DFT results

monoclinic HfO2 (space group P21/c), Ba on Hf's site next to Si on Hf's site, charge -2, C1 symmetry
functional: HSE06 at r2SCAN's lattice
average Si–O bond length over 2 bonds to the defect Si: 1.655 Å